Calculated properties

DFT (LDA) gives monoclinic P21/c ZrO2 with 6.25% cation-site Ho doping and 1.56% of O sites vacant for charge compensation (cell and ions relaxed to zero stress, single Zr30Ho2O63 SQS cell) (remark: not checked against measurements) a total energy relative to the ferroelectric orthorhombic phase (Pca21) of -29.9 meV per formula unit. PBE0-D3(BJ)/SMD//B3LYP-D4 gives the aqueous-phase F⁻ attack that cleaves the Si–N bond of the SiN_x model cluster Si(NH2)2(OH)-NHSiH3 (with 2 extra explicit water molecules and 1 M etchant, via an associative route other than the lowest route identified) (remark: this method missed its lab check; ωB97M-V's Si-N barriers are far below those from measured etch rates) a maximum Gibbs energy rise from the reactants or any minimum to a later transition state at 25 °C of 59.5 kJ/mol. RPBE on rescaled r2SCAN geometries predicts that the Al_Cu–W_Cu defect pair in copper (Fm-3m, No. 225) (108 atoms in the defect-free supercell) (remark: the same calculation in r2SCAN missed its lab check on indium's pairs in Cu and Ag; may not be converged with the k-mesh) has a maximum binding energy among the configurations examined (attraction positive) of 0.098 eV. PBEsol ΔSCF on r2SCAN+rVV10 geometries gives a C atom (in C4H12HfN2; bonded to 3 H and N; one of 4 alike) of the adsorbed product of the step O-H* + O-Hf(NMe2)3* → (O)2Hf(NMe2)2* + HNMe2 (earlier: Hf(NMe2)4 binds at O-H and loses NMe2 as HNMe2) on a-Ta2O5 functionalized with OH at 4.7 groups/nm² (surface coverage 0.79 nm⁻²) (remark: not checked against measurements; one small patch, and a learned potential made the glass; the surface is metastable, as it has a lower form; the product may have lower forms) a C 1s CLS referenced to C bonded to 3 H and N in free Hf(NMe2)4, average of 8 like atoms of -0.42 eV. ωB97X-D3(BJ) gives the reactant complex of the gas-phase protolysis Ga(C2H5)F2 + HF → GaF3 + C2H6 (singlet) a S − S(separated reactants) at 298 K and 1 bar of -128.1 J/(mol K) and a Hirshfeld charge of the first reactant fragment of -0.07 e. DFT-HSE06 gives an N atom (bonded to 4 Ga at 1.94 to 2.08 Å; 3.1 Å from the defect's centre; 6.0 Å into the GaN from the interface at the N face (000-1) of GaN) at an N vacancy (charge -1; 6.0 Å into the GaN from the interface at the N face (000-1) of GaN) in a stack of Si3N4/GaN stack with interfaces on the polar GaN faces (remark: one small model of the interface) a q_N (IAO, ground state) of -0.84 e. HISS predicts that a Si monovacancy near the interface between HfO2 and Si(001) (4.6 Å into the Si from interface 2, the lower (001) face of Si against HfO2, at a site bonded to 4 Si) (remark: one site in one model; shallow levels aren't counted; a nearby site is lower; a lower state of another sort isn't counted; the defect moves or rebonds away from this site) has a preferred charge state for a Fermi level at the Si valence-band edge of 1 e and an equilibrium charge state at E_F = E_C in Si of -2 e. DFT-r2SCAN gives S on N's site next to Sc on Al's site in wurtzite AlN (P63mc) (charge +1) a Bader atomic charge at a single Al site (distance to defect centre: 5.6 Å) of 2.40 e.